{"formula": "β-Si3N4(0001) surface with 6.0 NH2/nm² and 6.0 NH/nm²", "case": "reaction Hf-N-H* + AlMe3 → Hf-N-AlMe2* + CH4 (next cycle's ligand exchange; following N-H* + HfCl4 → N-HfCl3* + HCl and then N-HfCl3* + NH3 → N-HfCl2(NH2)* + HCl and then N-HfCl2(NH2)* + NH3 → N-HfCl(NH2)2* + HCl and then N-HfCl(NH2)2* + NH3 → N-Hf(NH2)3* + HCl; the grafted Hf is bonded to one N and two NH2 of the surface), 1.50 nm² supercell", "xc": "r2SCAN+rVV10", "remark": "this method missed its lab check on barriers", "energy barrier measured from the adsorbed state [eV]": 1.29, "ETS relative to separated reactants [eV]": -0.65, "Eb,rev referenced to the adsorbed products [eV]": 1.85}